DFT results

At the PBEsol level, ordered CrW0.5Mo0.5N2 (P3m1) shows an a-axis length of 2.771 angstrom and a cell length c of 21.53 angstrom. According to HSE06, LaCo2SiP (I4mm) (remark: doubtful: it includes the strain energy of another functional's geometry) has an E_form of -0.79 eV/atom.